Simulation summary

Rh(111) clean surface, reaction O2 → O* + O* (dissociative adsorption), 0.99 nm² cell by r2SCAN+rVV10 (remark: r2SCAN+rVV10's magnetism here may be an artefact) → zero-point correction to the activation barrier (from the adsorbed state) -0.04 eV, zero-point correction to the transition-state energy (relative to the separated reactants) 0.01 eV, zero-point correction to the adsorption energy before reaction 0.04 eV, zero-point correction to the reaction energy (from the separated reactants to the product) 0.05 eV
reaction Ta(N(CH3)2)5(NH)* → Ta(N(CH3)2)4(NH)* + N(CH3)2* on N-terminated ε-TaN(10-11) by r2SCAN+rVV10//rev-vdW-DF2 (remark: the same calculation in rev-vdW-DF2 missed its lab check) → activation barrier from the adsorbed reactant 0.70 eV
conversion of adsorbed C<sub>2</sub>H<sub>4</sub> and adsorbed oxygen into adsorbed CH<sub>2</sub>CH and adsorbed OH on Ru(10-11) by harmonic transition-state theory on RPBE//rev-vdW-DF2 → log10 of the forward rate constant in s⁻¹ (200 °C, per site at unit coverages) 1.2, log10 of the forward rate constant in s⁻¹ (300 °C, per site at unit coverages) 3.3, log10 of the forward rate constant in s⁻¹ (400 °C, per site at unit coverages) 4.7, log10 of the backward rate constant in s⁻¹ (300 °C, per site at unit coverages) 6.0
gas-phase reaction Si3H8 → SiH(SiH3)2 + H by PBE0-D3(BJ) → Si-H distance to the leaving ligand in the reactant 1.489 Å, total Wiberg-Mayer bond order to the leaving ligand 0.97, relaxed force constant of the bond that breaks 275 N/m, electronic dissociation energy to unrelaxed fragments 362 kJ/mol
Ti(N(CH3)2)2(NH3)Cl adsorbed on N/Ti-terminated TiN(100) by r2SCAN+rVV10//rev-vdW-DF2 (remark: the same calculation in rev-vdW-DF2 missed its lab check) → formation energy (against Ti(s), CH4(g), NH3(g), HCl(g) and H2(g)) -1.81 eV
a-SiO<sub>2</sub> with a surface OH coverage of 4.1 per nm², reaction Ru(chd)(CO)3 → Ru(chd)(CO)2* + CO (Ru(chd)(CO)3 = tricarbonyl(1,3-cyclohexadiene)ruthenium) at a full inhibitor layer of butylphosphonic acid (bound by BuPO3H2 + OH* → PC4H10O3* + H2O; 3.4 per nm²), 1.45 nm² cell by rev-vdW-DF2//r2SCAN+rVV10 (remark: not checked against measurements; from a constrained structure, not a true saddle; one patch of a glass that a learned potential made; the slab has a lower form) → transition-state energy (relative to the separated reactants) 3.71 eV, activation barrier (from the adsorbed state) 4.38 eV, shift of the transition-state energy by the inhibitor (inhibited less uninhibited surface, each at its best site) 2.71 eV
gaseous P(NMe2) by ωB97M-V//PBE0-D3(BJ) → energy of the triplet relative to the singlet 20.8 kJ/mol
amorphous In-Ga-Zn-O (In:Ga:Zn = 1:3:6), O atom (bonded to 1 In and 3 Zn; to 1 In and 2 Zn without the defect; 2.84 Å from the defect) at interstitial H (charge -1; as a hydroxyl; nearest metals Zn at 2.5 Å, Zn at 2.6 Å, In at 2.7 Å, Ga at 3.0 Å and Zn at 3.0 Å) by HSE06 on r2SCAN geometries (remark: such values missed their lab check; a learned potential made the glass; it may ionize in a larger cell; metals trap two of the electrons, and in HSE06 such forms are almost never as stable as charge +1; includes a lasting rearrangement of the glass) → quadrupole coupling C_Q of ¹⁷O 4.55 MHz
reaction Al(N(CH3)2)2(iPr-amd)* → Al(N(CH3)2)(iPr-amd)* + N(CH3)2* on Al/Co-terminated CoAl(110), iPr-amd: N,N'-diisopropylacetamidinate by rev-vdW-DF2 (remark: this method missed its lab check) → activation barrier from the adsorbed reactant 0.54 eV, energy of the transition state relative to the gas-phase reactant -1.44 eV
indium gallium oxide (amorphous, 3 In per 1 Ga), Ga atom (bonded to 4 O; 3.14 Å from the defect) at interstitial H (charge -1; as H on metal; nearest metals In at 1.8 Å, In at 1.9 Å, Ga at 3.1 Å, In at 3.2 Å and In at 3.4 Å) by DFT (r2SCAN) (remark: such values missed their lab check; a learned potential made the glass; usually not the lowest form at this charge; includes a lasting rearrangement of the glass) → quadrupole coupling C_Q of ⁷¹Ga -11.0 MHz, field-gradient asymmetry η 0.42
gas-phase reaction MoO<sub>2</sub>F<sub>2</sub> + SiH<sub>3</sub>N(CH<sub>3</sub>)<sub>2</sub> → MoO<sub>2</sub>(N(CH<sub>3</sub>)<sub>2</sub>)F + SiH<sub>3</sub>F by ωB97X-D3(BJ) → Mo-F distance (reacting bond in the first reactant) 1.84 Å, Mo-F Mayer bond order (reacting bond in the first reactant) 0.82, Hirshfeld charge on the Mo in the first reactant 1.10 e, Si-N distance (reacting bond in the second reactant) 1.72 Å, Si-N Mayer bond order (reacting bond in the second reactant) 1.11, Hirshfeld charge on the Si in the second reactant 0.34 e
Mo at the Σ9 (221)[1-10] symmetric tilt grain boundary in fcc Cu, substituting for Cu, 1.3 solute atoms per nm² by r2SCAN + Landauer transport (remark: this method missed its lab check on pure metals' clean boundaries; what a magnetic solute adds depends strongly on the functional; the functionals differ on the solute's moment; may not be converged) → specific resistance added to the clean boundary's 0.273 fΩ m², specific resistance 0.522 fΩ m², mean electron reflection probability 37.3 %, Landauer conductance per area 0.7143 ×10¹⁵ S/m²
gallium–gold neutral-atom pair in isolation, lowest electronic state found, relative to the separate atoms by scalar-relativistic PBE0 (remark: not checked against measurements) → interaction energy (1.4 Å apart) 29.58 eV, interaction energy (1.5 Å apart) 17.54 eV, interaction energy (1.6 Å apart) 9.792 eV, interaction energy (1.8 Å apart) 1.615 eV, interaction energy (2 Å apart) -1.658 eV, interaction energy (2.2 Å apart) -2.822 eV
one platinum atom incorporated on the nickel sublattice of NiSi at 1.7 Å below the Ni/Si-terminated (111) face, axes b < a < c by BEEF-vdW on rescaled rev-vdW-DF2 geometries (remark: the same calculation in rev-vdW-DF2 missed its lab check on pure metals) → substitution energy (Pt taken from solid Pt, Ni returned to ferromagnetic solid Ni) -0.23 eV, segregation energy (from the like site 4.0 Å deep, negative if this site is favored) -0.10 eV
unimolecular decomposition of AlH<sub>3</sub>(CO)(g) to AlH<sub>2</sub>(CO)(g) and H(g) by CCSD(T)//ωB97X-D3(BJ) (remark: not checked against measurements) → bond dissociation energy at 0 K 3.30 eV
gaseous Zn(SH)⁻, singlet, anion of: (sulfanyl)zinc by ωB97X-D3(BJ) → Hirshfeld charge on the Zn atom -0.38 e, Hirshfeld charge on the sulfanyl ligand -0.62 e
the reaction HCOOH* → COOH* + H* on Mo(110) precovered with 10.7 O per nm², 1.12 nm² cell by harmonic transition-state theory on rev-vdW-DF2 (remark: this method missed its lab check on clean surfaces' barriers; the layer rearranges into a lower form than its reference; the layer has a lower arrangement that the search missed; the barrier may be far too high, as the path may not begin at the reactant's lowest pose; counts from the reactant's rearranged layer; the top may be too high, as its layer is in a higher form than the reactant's) → log10 of the forward rate constant in s⁻¹ (200 °C) 6.1, log10 of the forward rate constant in s⁻¹ (300 °C) 7.2, log10 of the forward rate constant in s⁻¹ (400 °C) 8.0, log10 of the backward rate constant in s⁻¹ (300 °C, per site at unit coverages) 0.5
SiO<sub>2</sub>-on-Si<sub>3</sub>N<sub>4</sub> structure, O atom (bonded to 3 Si at 1.69 to 1.75 Å; 4.0 Å from the defect's centre; 0.4 Å into the amorphous SiO2 from the interface) at an O vacancy (charge +2; 2.7 Å into the amorphous SiO2 from the interface) in a stack by HSE06 ΔSCF (remark: atoms' shifts narrowly missed their lab check; one small model of the interface) → core-level O 1s binding-energy shift (relative to the same atom without the defect) 3.31 eV
polar orthorhombic (Pca21) Hf<sub>0.5</sub>Zr<sub>0.5</sub>O<sub>2</sub> with Lu on 6.25% of the cation sites and compensating vacancies on 1.56% of the O sites, (001) film at 0% biaxial strain, one quasi-random Hf15Zr15Lu2O63 cell by r2SCAN+rVV10 (remark: not checked against measurements) → mean static permittivity (at fixed strain) 22.5, static permittivity normal to the film (at fixed strain) 24.1, mean optical permittivity 4.83, static permittivity along the long axis a (at fixed strain) 19.7, static permittivity along b (at fixed strain) 23.8, static permittivity along the polar axis c (at fixed strain) 24.1
phosphorus-doped oxide (PSG) with 1 P per 8 Si (Si<sub>32</sub>P<sub>4</sub>O<sub>74</sub> cell), one CO2 molecule, at one cell's bottleneck, in a ring of 7 Si, 1 P and 8 O atoms, centred 2.04 Å from the nearest atom of the undisturbed glass, closest contact C to O 2.48 Å by PBE0-D3(BJ) on r2SCAN+rVV10 geometries (remark: not checked against measurements; the glass is a bond-switching model) → barrier to permeation (highest point of the easiest path through the glass, relative to the free gas) 1.15 eV, barrier to diffusion (highest point of the easiest path through the glass, relative to the lowest site) 1.54 eV
Cd adatom on a free-standing 1H-WS<sub>2</sub> monolayer containing a single top-layer S vacancy by rev-vdW-DF2 on r2SCAN+rVV10 geometries (remark: the same calculation in r2SCAN+rVV10 missed its lab check) → binding energy (at its deepest site, against the free atom, positive if bound) -0.18 eV, energy relative to the free atom (at the transition state for passing through) 6.90 eV, energy relative to an adatom on the pristine sheet (at its deepest site) 0.35 eV, energy relative to an adatom on the pristine sheet (at the transition state for passing through) 7.06 eV
elementary step SiH<sub>3</sub>OC(CH<sub>3</sub>)(CHC(CH<sub>3</sub>)(O))* → SiH<sub>2</sub>OC(CH<sub>3</sub>)(CHC(CH<sub>3</sub>)(O))* + H* over the Co/Si-terminated CoSi<sub>2</sub>(110) slab by RPBE//rev-vdW-DF2 (remark: a lower, chelated state may have been missed; it probably has a faster way to split) → activation barrier from the adsorbed reactant 0.39 eV
polar orthorhombic (Pca21) ZrO2 with Sr on 6.25% of the cation sites and compensating vacancies on 3.12% of the O sites, (001) film at 0% biaxial strain, one quasi-random Zr30Sr2O62 cell, single domain, axis 1 the long one and 3 along the polarization as counted from fluorite by DFT (LDA) (remark: not checked against measurements) → elastic constant C11 358 GPa, elastic constant C22 344 GPa, elastic constant C33 343 GPa, elastic constant C23 119 GPa, elastic constant C13 125 GPa, elastic constant C12 151 GPa
3C-SiC (F-43m) with P on 3.12% of the C sites (1.5×10²¹ cm⁻³), periodic array of neutral dopants, at the undoped r2SCAN lattice, no spin-orbit coupling by TASK on r2SCAN geometries (remark: not checked against measurements) → Fermi level above the conduction band edge 0.648 eV
diamond cubic silicon (space group #227), Si interstitial neighboring a substitutional Sn dopant, charge +1, spin 1/2, about Cs symmetry, nucleus: Si with 4 Si at 2.35 to 2.38 Å, 3.06 Å from the atom with the most spin, mean of 2 alike by PBEsol on HSE06 geometries (remark: this charge is never the stable one; the isotropic part lacks core polarization) → isotropic ²⁹Si hyperfine coupling a -12.1 MHz, axial ²⁹Si hyperfine coupling b (A∥ = a + 2b) -1.34 MHz
a free-standing (100) film of 4 cation layers cut from antipolar orthorhombic (Pbca) HfO2, indexed on a 10.0 × 5.2 × 5.0 Å cell, bare by HSE06 on r2SCAN+rVV10 geometries (remark: not checked against measurements; it may have no barrier to the lower form; only metastable; the k-mesh can miss a band edge) → electron affinity (from the bulk band edge, mean of both faces) 2.65 eV
tetragonal CaCu<sub>2</sub>Si<sub>2</sub> (space group #139) by DFT-PBEsol (remark: not checked against measurements) → product ρλ of resistivity and mean free path (constant mean free path, along a) 13.8 ×10⁻¹⁶ Ω m², product ρλ of resistivity and mean free path (constant mean free path, along c) 9.53 ×10⁻¹⁶ Ω m², product ρλ of resistivity and mean free path (constant mean free path, averaged over directions) 12.0 ×10⁻¹⁶ Ω m²
hexagonal WC (space group P-6m2), (0001) top surface, current in that plane and perpendicular to [11-20], single crystal with fully diffuse surfaces by r2SCAN + a Boltzmann size-effect model (remark: not checked against measurements; its bulk resistivity comes from a calculation that missed its lab check) → thin-film resistivity at 295 K (5 nm thick) 25.6 μΩ cm, thin-film resistivity at 295 K (10 nm thick) 20.1 μΩ cm, thin-film resistivity at 295 K (20 nm thick) 16.7 μΩ cm
amorphous InGaZnO4 (cooled at 270 K/ps), Zn atom (bonded to 5 O at 1.94 to 2.24 Å), defect-free, quenched sample 3 by r2SCAN with semicore states (remark: such values missed their lab check; a learned potential made the glass) → quadrupole coupling C_Q of ⁶⁷Zn 25.3 MHz
dissociative electron attachment to gas-phase InH(NH<sub>3</sub>) giving In(NH<sub>3</sub>)⁻ (a weakly bound complex of fragments) + H by r2SCAN-D4//ωB97X-D3(BJ) (remark: not checked against measurements) → thermochemical threshold energy at 0 K 2.21 eV
clean Co(0001) surface, reaction CoCp2 → C10H9Co* + H* (by C-H scission; CoCp2 = bis(cyclopentadienyl)cobalt) at a full inhibitor layer of (dimethylamino)trimethylsilane (bound by SiMe3(NMe2) → SiC5H14N* + ½ H2; 2.0 per nm²), 1.47 nm² cell by rev-vdW-DF2//r2SCAN+rVV10 (remark: not checked against measurements; the inhibitors move aside, over an unknown barrier) → transition-state energy (relative to the separated reactants) -0.26 eV, shift of the transition-state energy by the inhibitor (inhibited less uninhibited surface, each at its best site) 0.79 eV
indium zinc oxide (amorphous, 1 In per 2 Zn), O atom (bonded to 3 In and 1 Zn; 3.25 Å from the defect) at an O vacancy (charge 0; the missing O was bonded to 3 In and 1 Zn; nearest metals In at 1.2 Å, Zn at 2.1 Å, In at 2.3 Å, In at 3.1 Å and In at 3.2 Å) by LAK on r2SCAN geometries (remark: such values missed their lab check; a learned potential made the glass; the structure isn't a minimum in HSE06) → quadrupole coupling C_Q of ¹⁷O -2.18 MHz